Computed values

Within DFT-LDA, B2 ruthenium aluminide is found to have a net magnetic moment μ of 0.00 μB per atom.

When Fe4N (Pm-3m) is measured, the saturation moment per atom is 1.78 μB (0 K, absolute saturation). Within BEEF-vdW, antiperovskite tetrairon nitride is found to have a net magnetic moment μ of 2.05 μB per atom.

As measured, FeSi (phase not stated) has a saturation moment per atom of 0.1 μB (5 K, disordered alloy, per Fe atom, magnetisation measurements). B20 iron monosilicide was studied in r2SCAN0 (remark: in its own antiferromagnetic order), where its net magnetic moment μ equals 0.00 μB per atom.

C15 LuRh2 (space group Fd-3m) was studied in r2SCAN+D3, where its net magnetic moment μ equals 0.00 μB per atom.